Simulation summary

Cu2Au9Fe (P4/mmm) was studied in PET-OMat-S (machine-learned potential), where its B_0 equals 137 GPa.
W3Sn (Pm-3n) was studied in DFT-PBEsol, where its B_0 equals 262 GPa.
Within MACE-MPA-0 (machine-learned potential), Sc3Sb2Te (P-3m1) (on the lattice of Y3Sb2Te) is found to have a B_0 of 30 GPa.
Within MACE-MPA-0 (machine-learned potential), Cu2NiSc2 (I4/mmm) is found to have a B_0 of 100 GPa.